We ran r2SCAN on an O atom (bonded to 1 In and 2 Ga at 1.91 to 2.05 Å) in amorphous In-Ga-Zn oxide (In:Ga:Zn = 1:2:1) (defect-free, quenched sample 1) (remark: such values missed their lab check; a learned potential made the glass) and found that its C_Q(¹⁷O) is 5.78 MHz and its electric field gradient asymmetry parameter is 0.06.
When gaseous RuOF4 (name: tetrafluorooxoruthenium) is calculated with ωB97M-V//ωB97X-D3(BJ) (remark: not checked against measurements), the adiabatic ionization energy is 12.21 eV and the vertical electron affinity is 3.56 eV.
When tetragonal P42/nmc HfO2 co-doped with Ta on 6.25% of cation sites and N on 3.12% of anion sites (σ = 0, single SQS configuration, Hf30Ta2O62N2) is calculated with r2SCAN+rVV10 (remark: the tetragonal cell is distorted, and is tetragonal only on average), the average dynamical charge of Ta, Born (transverse) is 5.96 e, the average dynamical charge of Hf, Born (transverse) is 5.23 e, the average dynamical charge of O, Born (transverse) is -2.62 e and the average dynamical charge of N, Born (transverse) is -3.14 e.
When a wurtzite-type Al0.67Sc0.33N(0001) capacitor with Rh-terminated RhAl(001) electrodes at zero bias (8-cation-layer monodomain film, minority cations ordered in zigzag chains, sharp interfaces, CsCl-structure RhAl electrodes strained to the film lattice) is calculated with LDA on r2SCAN+rVV10 geometries (remark: the same calculation in HSE06 missed its lab check; the electrode is strained by up to 5.3%), the n-type Schottky barrier with polarisation pointing away from the interface is 1.52 eV, the EC − EF at the interface that the polarisation points towards is 0.66 eV, the EF − EV at the interface that the polarisation points away from is 1.00 eV and the hole injection barrier at the electrode to which the polarization points is 1.85 eV.
We ran PBE0-D3(BJ) on gaseous NbEtF4 and found that its dipole moment of the molecule, μ is 2.06 D, its HOMO level is -8.52 eV, its theoretical H-L gap is 5.75 eV, its zero-point vibrational energy is 193.3 kJ/mol, its absolute entropy at 298 K (standard state) is 407 J/(mol K) and its strongest infrared absorption peak, harmonic wavenumber is 725 1/cm.
We ran scalar-relativistic LDA on a single gas-phase pair of neutral P and Bi atoms (lowest-energy electronic solution found, classical scattering integral over the repulsive part of the pair potential, energy as ECM) (remark: not checked against measurements) and found that its momentum-transfer cross section at 100 eV is 4.44 Å², its momentum-transfer cross section at 300 eV is 2.72 Å², its momentum-transfer cross section at 1000 eV is 1.46 Å² and its momentum-transfer cross section at 3000 eV is 0.733 Å².
When gaseous B(OH)3 is calculated with PBE0-D3(BJ), the dipole moment of the molecule, μ is 0.00 D, the HOMO level is -9.40 eV, the theoretical H-L gap is 9.02 eV, the zero-point vibrational energy is 129.8 kJ/mol, the absolute entropy at 298 K (standard state) is 270 J/(mol K) and the strongest infrared absorption peak, harmonic wavenumber is 1475 1/cm.
When an O atom (bonded to 2 In, 1 Ga and 1 Zn; to 1 In, 1 Ga and 2 Zn without the defect; 1.80 Å from the defect) at an O vacancy (charge 0; the missing O was bonded to 3 In and 1 Ga; nearest metals In at 2.0 Å, Ga at 2.0 Å, In at 2.2 Å, In at 2.5 Å and Zn at 3.5 Å) in low-density non-crystalline InGaZnO4 (mass density 4.75 g/cm³) is calculated with LAK on r2SCAN geometries (remark: such values missed their lab check; a learned potential made the glass), the C_Q(¹⁷O) is -1.81 MHz.
When an O atom (bonded to C) of intact adsorbed CO2 on bare NiSi(010), in the setting Pnma, whose b is the shortest axis (coverage 0.89 per nm²) is calculated with PBEsol ΔSCF on r2SCAN+rVV10 geometries (remark: its lab check passed, but had no case like this; the thin slab distorts; the surface is metastable, as it has a lower form), the O 1s BE (vs. EF, one-point calibration to experiment) is 530.66 eV.
We ran harmonic transition-state theory on optB88-vdW//rev-vdW-DF2 on the reaction Si2* → 2 Si* on Si-terminated IrSi(011) (axes b < a < c) (remark: the same calculation in rev-vdW-DF2 missed its lab check on barriers) and found that its log10 kf(200 °C) in s⁻¹ is 11.0, its log10 kf(300 °C) in s⁻¹ is 11.3, its log10 kf(400 °C) in s⁻¹ is 11.5 and its log10 kb (s⁻¹ per site, unit coverages) at 300 °C is 8.9.
When a near-interface As dangling bond backed by Al, Ga and In (one each) in an Al2O3 on As-terminated In0.5Ga0.5As(001) stack (1.1 Å into the In0.5Ga0.5As from interface 1, the upper As-terminated (001) face of In0.5Ga0.5As against Al2O3, total charge 0, reaction: As-H → bare As + H on a nearby anion) is calculated with r2SCAN (remark: one path at one site in one model; the end is hardly a minimum; only H's modes are counted; not checked against measurements), the zero-point vibrational energy (ZPVE) correction to the forward barrier height, with H is -0.073 eV, the zero-point correction to the forward migration or reaction barrier for ²H is -0.052 eV, the zero-point energy correction to the reverse barrier for hydrogen is -0.106 eV, the zero-point energy correction to the reverse barrier for deuterium is -0.075 eV, the ZPE correction to the reaction energy (H) is 0.033 eV and the ΔE_ZPE (reaction, D) is 0.023 eV.
We ran DLPNO-CCSD(T)/CBS//B3LYP-D4 plus ωB97M-V/SMD solvation on the reaction H3PO4 + SiH2(SiH3)2 → P(O)(OH)2(OSiH2SiH3) + SiH4 in aqueous solution (non-ionized species at 1 mol·L⁻¹ in pure water, solvent not modeled explicitly) (remark: checked against only a few measurements) and found that its reaction Gibbs energy ΔrG at 25 °C is -65.7 kJ/mol.